DFT results

ZnHg5S2Te4 in P3m1 by LDA (remark: doubtful: it includes the strain energy of another functional's geometry) => ΔE_f -0.2 eV atom⁻¹
Li2Bi2O2SSe in P4mm by AFQMC => cohesion energy 3.674 eV atom⁻¹
Si4Ge3Sn in Cm, #8, (001) in-plane biaxial strain of -1% by r2SCAN => average volume per atom 23 Å³ per atom
BaGaAlS4 in P4/nbm, #125 by HSE06 => ΔE_f -1.5 eV atom⁻¹
ZrRhAs in F-43m, #216 by r2SCAN => ρ 7.971 g/cm3, mean NN distance 2.631 angstrom, a 6.075 angstrom, mean bond length between the Zr site and its 4 nearest neighbours 2.631 angstrom
SiGe4C in P3m1, #156, +2.25% uniaxial strain parallel to [1-100] by PET-MAD-S 1.6 (machine-learned potential) => average volume per atom 19 Å³ per atom
LaRh2Si2P in I4/mmm, #139 by MS0 => density of states within about 0.2 eV of the Fermi energy 0.402 states/eV per atom
HgSnAs2 in I-42d, #122 by PET-OMat-S (machine-learned potential) (remark: without LO-TO splitting) => highest phonon wavenumber at q = 0 (without LO–TO splitting) 209 cm^-1
Co2NiAl3 in P4/mmm, on the lattice of Co2PtAl3 by HSE06 => computed bandgap 0.0 eV
TaTiW4Mo2 in P-4m2, #115 by PET-MAD-S 1.6 (machine-learned potential) => ΔE_f -0.1 eV atom⁻¹
In3AlS6 in R3, #146 by r2SCAN => ΔE_f -0.9 eV atom⁻¹
NbMoSe2Te2 in P3m1, #156 by optB88-vdW+SOC => net magnetization 0.0 Bohr magnetons per atom
Sr3ZnO4 in Cmmm, #65 by HSE06+BSE => 589 nm refractive index with excitonic contributions included 2.137
Cs2Sr2PBi in P4mm, #99, (100) in-plane biaxial strain of -1.5% by r2SCAN => computed E_g (direct) 1.427 eV
SrAgTeCl in P4/nmm, #129 by r2SCAN => average volume per atom 27 Å³ per atom
D0c Pt3Al by r2SCAN+SOC => average volume per atom 15 Å³ per atom
Mg2La3In in P4/mmm by BEEF-vdW (remark: doubtful: it includes the strain energy of another functional's geometry) => ΔE_f -0.2 eV atom⁻¹
Ir4P4Te3S in R3, -1.5% biaxial strain in the (0001) plane by HISS => average volume per atom 17 Å³ per atom
TaWGeSi3 in P4mm, #99, (100) in-plane biaxial strain of +0.8% by rev-vdW-DF2 => density of states within about 0.2 eV of the Fermi energy 0.232 states/eV per atom
Ni5Pt3Al2 in Pm, #6 by r2SCAN+rVV10 => ΔE_f -0.4 eV atom⁻¹
Zn2Cd4SeTe5 in P3m1, #156, (0001) in-plane biaxial strain of +3% by r2SCAN => lowest optical phonon frequency at Γ (imaginary shown as negative) 21.19 cm^-1
MgGa2SiN4 in I-42m, #121, P = 3 GPa by PBEsol => ε(0) 9
Ti5MoSb2 in P-4m2, #115 by PET-OMat-S (machine-learned potential) => lowest optical phonon frequency at Γ (imaginary shown as negative) 97.62 cm^-1
Na2PbOTe in P4/mmm, #123 by evGW0@r2SCAN => energy at which optical absorption first reaches 10 per micrometre 0.997 eV, reflectivity R(λ = 589 nm) 38.03 %, real refractive index (589 nm) 3.850, extinction coefficient at 589 nm 1.153, real refractive index (193 nm) 1.625, extinction coefficient at 193 nm 1.360
Mn2CoGe in F-43m, #216, (001) in-plane biaxial strain of -3% by r2SCAN (remark: doubtful: two programs disagree under PBEsol) => lowest optical phonon frequency at Γ (imaginary shown as negative) 157.1 cm^-1
Cs3ClBr2 in P-3m1, #164 by PBEsol => Voigt–Reuss–Hill shear modulus 6.02 GPa, polycrystalline Young's modulus (Hill) 15.69 GPa, elastic stiffness coefficient c11 20.92 GPa, elastic stiffness coefficient c12 7.71 GPa, elastic stiffness coefficient c13 11.09 GPa
Ta8CoSi3 in P422, #89 by SevenNet-l3i5 (machine-learned potential) => Voigt–Reuss–Hill shear modulus 65.08 GPa, polycrystalline Young's modulus (Hill) 176.9 GPa, highest Gamma-point phonon wavenumber of the calculated cell 431.7 cm^-1, ΔE_mix vs. I4/mcm Ta2Si and I4/mcm Ta2Co -0.430 meV/atom, ν_H 0.359, polycrystalline longitudinal sound velocity 4.676 km/s
RuCo3Ni2 in P3m1, #156 by r2SCAN => lowest optical phonon frequency at Γ (imaginary shown as negative) 74.25 cm^-1
La2YMoO6 in P1, #1 by r2SCAN (remark: not the ground state) => harmonic mean of the directional hole effective masses 3.942 m_e, highest Gamma-point phonon wavenumber of the calculated cell 582.4 cm^-1, max. atomic spin moment m_s 1.978 Bohr magnetons, ΔE_mix vs. R-3 Y3MoO6 and R-3 La3MoO6 11.30 meV/atom
YZn2Ge in P4/mmm, #123 by SCAN+rVV10 => ΔE_f -0.5 eV atom⁻¹
TiPtSi in F-43m, #216, (001) in-plane biaxial strain of -0.5% by GW (G0W0 from r2SCAN) => computed bandgap 1.3 eV
Ti3S2Se4 in P3m1 by r2SCAN+D3(BJ) (remark: without LO-TO splitting) => highest phonon wavenumber at q = 0 (without LO–TO splitting) 366 cm^-1